At the r²SCAN level, VRh2Pt6 in #12 shows a magnetic moment of 0.13 μB/atom.
According to r²SCAN, Ba4PbF10 in I4/mmm has an electrons per atom (filled shells, Ba 5p) of 5.9, a band centre from the valence band top (filled shells, Ba 5p) of -9.35 eV, an electrons per atom (filled shells, Pb 6s) of 1.9, a band centre from the valence band top (filled shells, Pb 6s) of -4.37 eV, an electrons per atom (filled shells, Pb 6p) of 0.7 and a band centre from the valence band top (filled shells, Pb 6p) of -2.85 eV.
At the r²SCAN+U level, trirutile CoTa2O6 shows a quadrupole coupling size (Ta) of 616 MHz and a highest NQR line (Ta) of 126 MHz.
According to r²SCAN, BaMg2PtAg in #107 has a states at the Fermi level per eV per atom of its element (Ba 5d) of 0.72, a states at the Fermi level per eV per atom of its element (Pt 5d) of 0.15 and a states at the Fermi level per eV per atom of its element (Ag 4d) of 0.035.
At the r²SCAN level, YCoGe in #62 shows a nearest neighbours (Co–Ge) of 2.45 Å and a nearest neighbours (Y–Co) of 2.86 Å.
At the r²SCAN+U level, Suzuki-phase Na6FeCl8 shows a nearest neighbours (Fe–Cl) of 2.53 Å and a nearest neighbours (Na–Cl) of 2.79 Å.
According to r²SCAN, ZrTiAs in #139 has a permittivity at 633 nm (ε1) of 0.27 and a permittivity at 633 nm (ε2) of 19.
At the r²SCAN+U level, Ba3PuTi2O9 in #164 shows a volume of 14.1 Å³/atom.
At the r²SCAN+U level, Ni2FeO2(BO3) in Pbam shows a magnetisation of 0.41 T.
According to HSE, K2ZnSiSe4 in #70 has a calculated band gap of 3.58 eV.
According to r²SCAN, Cs2YMg3F12 in #166 has a field gradient Vzz (Mg) of 0.40 ×10²¹ V/m², a field gradient's asymmetry (Mg) of 0.76, a quadrupole coupling size (Mg) of 1.95 MHz and a highest NQR line (Mg) of 0.536 MHz.
At the HSE level, Li6FeO4 in P42/nmc shows a calculated band gap of 2.92 eV.
At the r²SCAN+rVV10 level, SrAgSb2 in Pnma shows a field gradient Vzz (Sr) of 1.41 ×10²¹ V/m², a field gradient's asymmetry (Sr) of 0.33, a quadrupole coupling size (Sr) of 10.4 MHz, a highest NQR line (Sr) of 1.72 MHz, a field gradient Vzz (Ag) of 0.92 ×10²¹ V/m² and a field gradient's asymmetry (Ag) of 0.03.
At the r²SCAN level, BaIr2B2 in #139 shows a colour CIELAB (L*) of 66, a colour CIELAB (a*) of -4, a colour CIELAB (b*) of 0.00 and a colour CIELAB (C*) of 4.
According to r²SCAN, La2IrSi3 in #191 has a calculated band gap of 0.00 eV.
At the r²SCAN level, HgFe(SCN)4 in #82 shows a volume of 20.2 Å³/atom.